PBE0-D3(BJ)//ωB97X-D3(BJ) predicts that gaseous Sn(OH)(iPr-amd) (name: (N,N'-diisopropylacetamidinato)(hydroxo)tin) (remark: not checked against measurements; the ion is at best metastable) has an E(neutral) − E(anion) at the anion's equilibrium geometry of 0.89 eV. PBE0-D3(BJ)//ωB97X-D3(BJ) predicts that gaseous CoCp(C2Me2)(CO) (name: (2-butyne)(carbonyl)(cyclopentadienyl)cobalt) (remark: not checked against measurements) has a vertical photodetachment energy of the anion in its rearranged form of 1.55 eV. B2GP-PLYP-D3(BJ)//ωB97X-D3(BJ) predicts that gaseous BMe2(Me-amd) (name: (N,N'-dimethylacetamidinato)dimethylborane) (remark: not checked against measurements; the ion is at best metastable) has an E(neutral) − E(anion) at the anion's equilibrium geometry of 0.41 eV.